DFT results

Q: What does r2SCAN with HSE06 band edges give for nitrogen at the selenium position in ordered CuIn$_{0.5}$Al$_{0.5}$Se$_{2}$ [I-42m]?
A: The acceptor level (0/1−) above E$_{v}$ is 0.08 eV and the acceptor level (0/1−) below E$_{c}$ is 1.10 eV.

Q: What does HSE06 give for a chlorine-on-oxygen antisite defect in BaCl$_{2}$·H$_{2}$O [Pnma]?
A: The transition level (1+/1−) above E$_{v}$ is 2.82 eV and the transition level (1+/1−) below E$_{c}$ is 3.80 eV.

Q: What does HSE06 give for Sc vacancy in BiScS3 [P21/m]?
A: The transition level (1−/3−) above E$_{v}$ is 0.72 eV and the transition level (1−/3−) below E$_{c}$ is 1.10 eV.

Task: estimate the r2SCAN with HSE06 band edges result for titanium at the tantalum position in alumotantite (AlTaO$_{4}$) (remark: further charges may be stable).
Answer: acceptor level (0/1−) above E$_{v}$ 1.08 eV, acceptor level (0/1−) below E$_{c}$ 3.88 eV, double acceptor level (1−/2−) above E$_{v}$ 4.58 eV and double acceptor level (1−/2−) below E$_{c}$ 0.38 eV

Q: What does r2SCAN with HSE06 band edges give for the boron vacancy in Y(BH$_{4}$)$_{3}$ [Fm-3c]?
A: The donor level (1+/0) above E$_{v}$ is 4.77 eV, the donor level (1+/0) below E$_{c}$ is 1.12 eV, the acceptor level (0/1−) above E$_{v}$ is 5.02 eV and the acceptor level (0/1−) below E$_{c}$ is 0.88 eV.

Q: What does HSE06 give for carbon at the oxygen position in AgMoO$_{2}$(PO$_{4}$) [P2$_{1}$/c] (4e site (0.04, 0.16, 0.76))?
A: The transition level (4+/3+) above E$_{v}$ is 0.71 eV and the transition level (4+/3+) below E$_{c}$ is 2.64 eV.

Task: estimate the r2SCAN+rVV10 with HSE06 band edges result for Nb on Zr's site in 1T-ZrS2 [P-3m1].
Answer: donor level (1+/0) above E$_{v}$ 1.12 eV, donor level (1+/0) below E$_{c}$ 0.56 eV, acceptor level (0/1−) above E$_{v}$ 1.40 eV and acceptor level (0/1−) below E$_{c}$ 0.28 eV

Q: What does r2SCAN+rVV10 with HSE06 band edges give for interstitial H in orthorhombic SiP [Cmc21]?
A: The transition level (1+/1−) above E$_{v}$ is 1.29 eV and the transition level (1+/1−) below E$_{c}$ is 0.58 eV.